| formula | case | method | remark | result |
|---|---|---|---|---|
| (10-10) surface of ruthenium carrying 1.1 Br per nm² on the terrace | etch step *Ru + *Br → RuBr(g) (the Ru is an adatom, and takes Br from the terrace), cell area 0.92 nm² | RPBE//r2SCAN+rVV10 | not checked against measurements; its electronic state is in doubt; r2SCAN+rVV10's magnetism here may be an artefact; the open-shell product is less sure | energy change on desorption of the gaseous product 5.40 eV |
| amorphous In-Ga oxide (In:Ga = 1:2) | O atom (neighbours Ga at 1.90 Å (which has 4 O), Ga at 2.02 Å (5 O), In at 2.04 Å (4 O); 3.97 Å from the defect) at an O vacancy (charge +2; the missing O was bonded to 3 Ga; nearest metals Ga at 2.1 Å, Ga at 2.4 Å, Ga at 2.5 Å, In at 3.2 Å and Ga at 3.3 Å), 1 eV broadening, energy scale calibrated to ZnO's measured peak | r2SCAN with a full core hole | not checked against measurements; a learned potential made the glass | cross section at the 1st of 4 maxima in the O K-edge NEXAFS spectrum 1.16 Mb; O K-edge XAS peak cross-section (peak 2 of 4) 0.75 Mb; maximum cross-section of the 3rd of 4 peaks in the O K-edge absorption spectrum 0.56 Mb; σ$_{abs}$ at the 4th of 4 O K-edge maxima 0.42 Mb |
| AlN | Ga–vacancy complex (Ga$_\text{Al}$–V$_\text{Al}$), charge -2, spin 1/2, about Cs symmetry, nucleus: N with 2 Al at 1.86 Å and 1 Ga at 1.92 Å, with the most spin | r2SCAN on HSE06 geometries | - | ¹⁴N quadrupole coupling constant e²qQ/h 4.50 MHz; local spin population from Voronoi analysis 0.759 electrons |
| adsorbed 5-atom Mn cluster on hydroxylated monoclinic-phase HfO$_{2}$(-111) carrying 2.3 terminal and 2.3 bridging OH per nm² | most stable 3D or vertical isomer | r2SCAN+rVV10 | - | shortest Mn-Mn distance in the cluster 2.46 Å; d$_{min}$(O_surf) 2.02 Å; cluster charge by Bader (QTAIM) partitioning 1.05 e; μ$_{spin}$(cluster), Hirshfeld 5.0 Bohr magnetons; E$_{adh}$ (vs. isolated cluster at its as-adsorbed geometry, positive if bound) 4.34 eV |
| clean a-Al$_{2}$O$_{3}$ slab | surface Al atom (bonded to 5 O; 3.0 Å below the adsorbate-free surface's top heavy atom) beside reacted ZnEt2 (split into C2H5Zn (on O) and C2H5 (on Al)), θ = 0.90 nm⁻² | r2SCAN on r2SCAN+rVV10 geometries | one small patch, and a learned potential made the glass; other products may be lower | Bader charge on Al in the ground state 2.50 e; Al Bader charge (core-hole state, incl. hole charge) 2.92 e |
| α-cristobalite SiO2(101) with 4.9 single silanols per nm² | reaction O-VOCl2* + H2O → O-VCl2(OH)2* (addition across a double bond; following O-H* + VOCl3 → O-VOCl2* + HCl; the grafted V is bonded to one O of the surface), 1.63 nm² cell | transition-state theory on HSE06-D3(BJ)//r2SCAN+rVV10 | not checked against measurements | log k (base 10, s⁻¹) referenced to the adsorbed state, T = 300 °C 1.0; log k (base 10, s⁻¹) referenced to the adsorbed state, T = 400 °C 2.5 |
| hydroxylated (0001) slab of wurtzite ZnO (bridging OH: 5.6 nm⁻²) | C atom (in C2H3O2; bonded to 2 O and C) of the adsorbed product of the step OH* + AcOH → OAc* + H2O, θ = 0.92 nm⁻² | HSE06 ΔSCF on r2SCAN+rVV10 geometries | not checked against measurements; the slab has an unscreened polarization field; the product may have lower forms; less sure, as electrons probably drifted into a level that the hole pulls down | C 1s BE shift (reference: C attached to C and 2 O in AcOH vapor) -3.36 eV |
| single chromium atom on the (0001) face of hafnium | - | transition-state theory on RPBE with PBEsol's prefactor | the same calculation in r2SCAN+rVV10 missed its lab check on barriers; the search for paths was incomplete; the slab's magnetism may be an artefact; only a scale, as the barrier is under 3 kT | Γ$_{hop}$ per path in the easiest direction at 25 °C 1.9e+11 s⁻¹; Γ$_{hop}$ per path in the easiest direction at 100 °C 3e+11 s⁻¹; Γ$_{hop}$ per path in the easiest direction at 250 °C 5.1e+11 s⁻¹; Γ$_{hop}$ per path in the easiest direction at 400 °C 6.7e+11 s⁻¹ |
| H-decorated V_N near the interface of h-BN on 1L MoS$_{2}$ | 1.8 Å into the h-BN from interface 1 | r2SCAN+rVV10 | one site in one model; includes a wider rearrangement of the stack; its depth differs with its charge; not checked against measurements | ΔE$_{pass}$ vs. H$_{2}$ molecules, Fermi level at the monolayer MoS$_{2}$ midgap (exothermic < 0) 0.12 eV |
| Si2N2O | recoiling N atom, sinoite structure, axes c < b < a, bonded to 3 Si, 200-atom cell at 0 K, kicked about 3° off the line of one of its bonds, towards that neighbour, 3° from pointing at a bonded neighbour, 167° from the c axis, on a line that passes 0.1 Å from the Si atom 1.7 Å ahead, one trajectory after a recoil of 74 eV | r2SCAN molecular dynamics | - | PKA displacement magnitude Δr(t = 2.48 fs) 0.74 Å; PKA displacement magnitude Δr(t = 3.66 fs) 0.93 Å; PKA displacement magnitude Δr(t = 5.24 fs) 0.89 Å; PKA displacement magnitude Δr(t = 8.16 fs) 0.57 Å; PKA displacement magnitude Δr(t = 11.78 fs) 0.34 Å; PKA displacement magnitude Δr(t = 17.74 fs) 0.72 Å |
| amorphous In-Ga oxide (In:Ga = 1:5) | O atom (bonded to 2 In and 1 Ga; 2.88 Å from the defect) at an O vacancy holding one H (charge -1; as H on metal; the missing O was bonded to 3 Ga; nearest metals Ga at 1.8 Å, Ga at 1.8 Å, Ga at 2.0 Å, Ga at 3.3 Å and Ga at 3.6 Å) | r2SCAN | not checked against measurements; a learned potential made the glass; metals trap two of the electrons, and in HSE06 such forms are almost never as stable as charge +1; without the cell's charged background, about 0.2 eV higher per unit of positive charge; with the core hole its sign may differ | initial-state O 1s core-level binding energy shift relative to the O average in the defect-free film -0.74 eV; initial-state O 1s core-level shift (CLS) from the same atom's binding energy in the pristine structure -0.39 eV |
| clean In$_{0.5}$Ga$_{0.5}$As(110) surface | etch step *Ga + *AsH2 + HCl(g) → *Ga-Cl + AsH3(g) (HCl turning AsH2 into AsH3, with its Cl going to Ga; once the site has reacted with 2 HCl), in-plane cell area of 1.46 nm² | rev-vdW-DF2//r2SCAN+rVV10 | not checked against measurements; a barrierless path may exist; a lower path may exist; the alloy is an ordered stand-in | intrinsic activation barrier (referenced to the adsorbed reactants) 0.59 eV; saddle-point energy relative to the separated-reactant asymptote 0.07 eV; E(TS) − E(adsorbed products) 0.28 eV |